{"formula": "Gd3(SeO3)4F", "sg": "No. 186", "xc": "DFT (r2SCAN)", "conduction-band effective mass [m_e]": 9.90}
{"formula": "Sr5Ta4O15", "sg": "No. 164", "xc": "DFT (r2SCAN)", "conduction-band density-of-states effective mass [m_e]": 1.3, "effective DOS Nc (T = 300 K) [cm⁻³]": 3.9e+19, "energy of the next conduction band above the lowest one [eV]": 0.03, "hole mass [m_e]": 2.3, "hole DOS mass mdh [m_e]": 2.2, "effective DOS Nv (T = 300 K) [cm⁻³]": 7.9e+19}
{"formula": "Ba2Ga(OH)7", "sg": "No. 15", "xc": "DFT (r2SCAN)", "mh at 4° to the (100) plane normal [m_e]": 6.2, "hole effective mass mh* at 4° from [001] [m_e]": 12, "effective hole mass parallel to b [m_e]": 31}
{"formula": "SrCaGa2Si2", "sg": "No. 194", "xc": "DFT (r2SCAN)", "reflectivity for light of wavelength 450 nm [%]": 45, "reflectivity for light of wavelength 550 nm [%]": 40, "reflectivity for light of wavelength 633 nm [%]": 32, "reflectivity for light of wavelength 650 nm [%]": 30}
{"formula": "In7GaP8", "sg": "No. 216", "xc": "r²SCAN+rVV10", "average In Bader charge [e]": 0.96, "average Ga Bader charge [e]": 0.92, "average P Bader charge [e]": -0.96}
{"formula": "Ce3In5", "sg": "Cmcm", "xc": "DFT (r2SCAN)", "E_f [eV atom⁻¹]": -0.6}
{"formula": "CuIn3", "sg": "Pnma", "xc": "DFT (r2SCAN)", "E_f [eV atom⁻¹]": 0.0}
{"formula": "RhPt4Cu3", "sg": "No. 139", "xc": "DFT (r2SCAN)", "Rh 4d partial density of states at the Fermi level per eV per Rh atom": 0.99, "Pt 5d partial density of states at the Fermi level per eV per Pt atom": 0.53, "Cu 3d partial density of states at the Fermi level per eV per Cu atom": 0.27}
{"formula": "ScMg6Ag", "sg": "No. 187", "xc": "DFT (r2SCAN)", "shortest Mg–Ag distance [Å]": 3.09, "shortest Sc–Mg distance [Å]": 3.09}
{"formula": "NaCa3OsO6", "sg": "No. 167", "xc": "DFT (r2SCAN)", "conduction-band density-of-states effective mass [m_e]": 5.9, "effective DOS Nc (T = 300 K) [cm⁻³]": 3.6e+20, "separation between the lowest conduction band and the next one of the same spin [eV]": 0.07, "hole mass [m_e]": 6.3, "hole DOS mass mdh [m_e]": 16, "effective DOS Nv (T = 300 K) [cm⁻³]": 1.6e+21}
{"formula": "Zr2Ta4Sn3C3", "sg": "No. 15", "xc": "DFT (r2SCAN)", "Sn 5p orbital occupancy per atom": 2.8, "Sn 5p-band center vs. EF (occupied states) [eV]": -3.82, "C 2p orbital occupancy per atom": 3.3, "C 2p-band center vs. EF (occupied states) [eV]": -4.73}
{"formula": "ZnMnF4", "sg": "No. 14", "xc": "hybrid DFT (HSE06)", "theoretical band gap [eV]": 4.5}
{"formula": "Na5AmTaP4", "sg": "No. 9", "xc": "DFT (r2SCAN)", "electric field gradient Vzz at Ta [×10²¹ V/m²]": -8.88, "asymmetry parameter of the electric field gradient at Ta": 0.29, "magnitude of the Ta quadrupole coupling constant [MHz]": 680, "frequency of the uppermost Ta NQR line [MHz]": 145}
{"formula": "Sr5InAl8", "sg": "No. 166", "xc": "DFT (r2SCAN)", "interband ε2 averaged over 800–2500 nm": 35}
{"formula": "Ti6NiGe2", "sg": "P-62m", "xc": "DFT (r2SCAN)", "Ge 4p orbital occupancy per atom": 3.3, "Ge 4p-band center vs. EF (occupied states) [eV]": -3.00}
{"formula": "La5Y3As8", "sg": "No. 166", "xc": "r²SCAN+rVV10", "average La Bader charge [e]": 1.66, "average Y Bader charge [e]": 1.84, "average As Bader charge [e]": -1.73}
{"formula": "Ba2Fe2OS2F2", "sg": "No. 139", "xc": "hybrid DFT (HSE06)", "theoretical Eg^dir [eV]": 3.20}
{"formula": "CoNi9Zn2", "sg": "No. 123", "xc": "DFT (r2SCAN)", "Co 3d orbital occupancy per atom": 7.6, "Co 3d-band center vs. EF (occupied states) [eV]": -3.34, "Ni 3d orbital occupancy per atom": 8.9, "Ni 3d-band center vs. EF (occupied states) [eV]": -2.09, "Zn 3d orbital occupancy per atom": 10, "Zn 3d-band center vs. EF (occupied states) [eV]": -7.29}
{"formula": "PdB2O4", "sg": "I-42d", "xc": "DFT (r2SCAN)", "energy offset between the first and second valence bands [eV]": 0.07}
{"formula": "Ag2Au2Ga", "sg": "No. 63", "xc": "DFT (r2SCAN)", "interband ε2 averaged over 800–2500 nm": 41}
{"formula": "Ni3Pd3Pt", "sg": "No. 148", "xc": "DFT (r2SCAN)", "average Bader volume of Ni [Å³]": 10.7, "average Bader volume of Pd [Å³]": 14.7, "average Bader volume of Pt [Å³]": 17.0}
{"formula": "LaZnAl2", "sg": "No. 62", "xc": "DFT (r2SCAN)", "magnitude of the Zn quadrupole coupling constant [MHz]": 6.43, "frequency of the uppermost Zn NQR line [MHz]": 1.74}
{"formula": "Zr4IrCu", "sg": "No. 65", "xc": "DFT (r2SCAN)", "average Bader volume of Zr [Å³]": 17.2, "average Bader volume of Ir [Å³]": 26.9, "average Bader volume of Cu [Å³]": 18.0}
{"formula": "SrAg2PbCl6", "sg": "No. 148", "xc": "r²SCAN+rVV10", "average Bader volume of Ag [Å³]": 19.5, "average Bader volume of Sr [Å³]": 18.6, "average Bader volume of Pb [Å³]": 24.1, "average Bader volume of Cl [Å³]": 32.3}